## ordered Rb$_{2}$S$_{0.5}$Se$_{0.5}$ in P4/mmm, #123, (001) plane strained biaxially by -1%
HSE03+SOC results
remark: without LO-TO splitting
highest Γ-point phonon frequency: 160 cm⁻¹

## lithium orthoniobate in I4/mmm, #139, at 6 GPa
DFT (PBEsol) results
remark: without LO-TO splitting
highest Γ-point phonon frequency: 699 cm⁻¹

## GaScIn2N4 in Cm, +1% biaxial strain in the (100) plane
r2SCAN meta-GGA results
remark: without LO-TO splitting
highest Γ-point phonon frequency: 608 cm⁻¹

## ordered Ga$_{2.5}$Al$_{0.5}$N$_{2}$As in P3m1, #156, at the lattice parameters of Ga$_{5}$AlN$_{4}$P$_{2}$
PET-MAD-S 1.6 (machine-learned potential) results
remark: without LO-TO splitting
highest Γ-point phonon frequency: 689 cm⁻¹